orthorhombic Ta$_{2}$Fe$_{2}$Ir$_{3}$Rh in Fmmm | AM05 (remark: doubtful: it includes the strain energy of another functional's geometry) | E$_{form}$: -0.44 eV/atom
Cs2MgH4 in I4/mmm, +2.4% biaxial strain in the (100) plane, other dimensions held | HISS | computed smallest direct gap: 4.574 eV